Calculated properties

Within WC, Pd6TaSb (P4/mmm, No. 123) (remark: doubtful: it includes the strain energy of another functional's geometry) is found to have an E_form of -0.42 eV per atom.

Ga6InAs3Sb4 (R3m, No. 160) (-3% equibiaxial strain in (0001), other strain components zero) was studied in DFT (PBEsol), where its E_strained − E_unstrained equals 22.54 meV per atom and its mean in-plane stress (negative in compression) equals -4.664 GPa.

Within r2SCAN meta-GGA, SnK2As2 (Ibam, No. 72) (-1.6% [010] uniaxial strain) is found to have an atomic volume of 33.8 Å³ per atom.

Within DFT (PBEsol), Ni3Fe4Co2 (C2/m, No. 12) (using the Co2Pt4Ni3 cell parameters) is found to have a mean distance to the closest neighbouring atom of 2.560 angstrom and a Fe-site bond length averaged over the 12 nearest neighbours of 2.635 angstrom.

InCuGe2O6 (R3, No. 146) was studied in MACE-MPA-0 (machine-learned potential), where its incompressibility equals 134 GPa.

Ag3Mo5 (C2/m, No. 12) was studied in PET-OMat-S (machine-learned potential), where its E_form equals 0.51 eV per atom.

HfPdCuIn (F-43m) was studied in r2SCAN meta-GGA, where its atomic volume equals 16.8 Å³ per atom.

CoZrAs (P4/nmm, No. 129) (using the ZrIrAs cell parameters) was studied in DFT (PBEsol), where its density of electronic states g(E) within roughly 0.2 eV on either side of the Fermi level equals 1.008 states/eV per atom.

Within PET-OMat-S (machine-learned potential), Pt8Ti (I4/mmm, No. 139) (uniaxial [001] strain of +1%, laterally clamped) is found to have an E_strained − E_unstrained of 1.444 meV per atom and a uniaxial stress (+ tensile, − compressive) of 2.961 GPa.

Hf6Co4Cu5Au (Amm2) (-0.8% uniaxial strain along [001]) was studied in r²SCAN+rVV10, where its density of electronic states g(E) within roughly 0.4 eV on either side of the Fermi level equals 0.686 states/eV per atom, its E_strained − E_unstrained equals 0.547 meV per atom and its uniaxial stress (+ tensile, − compressive) equals -1.170 GPa.

Within r2SCAN meta-GGA, Al3Co4Ti (P4/mmm, No. 123) is found to have a density of 6.488 g/cc, a mean distance to the closest neighbouring atom of 2.475 angstrom, a lattice constant a of 5.651 angstrom, a lattice constant c of 2.922 angstrom and a Co-site bond length averaged over the 8 nearest neighbours of 2.475 angstrom.

Within EAM (force field), TaMo3 (Immm) (-2% uniaxial strain along [001]) is found to have an E_strained − E_unstrained of 5.639 meV per atom and a uniaxial stress (+ tensile, − compressive) of -5.552 GPa.

Fe4LaCaGe4 (P4/mmm, No. 123) was studied in SevenNet-0 (machine-learned potential), where its C44 equals 25.47 GPa, its Poisson's ratio (Voigt–Reuss–Hill average) equals 0.292, its longitudinal sound velocity vl (polycrystalline) equals 3.437 km s⁻¹, its speed of sound (shear waves, polycrystal) equals 1.862 km s⁻¹ and its Debye temperature from elastic wave velocities equals 238.1 K.

Pd3C (P6322, No. 182) was studied in PET-OMat-S (machine-learned potential), where its atomic volume equals 13.3 Å³ per atom.

Within HSE06 hybrid DFT, W2AlCuO8 (P-3m1, No. 164) is found to have a computed lowest direct bandgap of 3.872 eV and a median optical transition energy of 9.975 eV.

Pd4Fr8SbP3 (Imm2, No. 44) was studied in r2SCAN meta-GGA, where its E_form equals -0.40 eV per atom.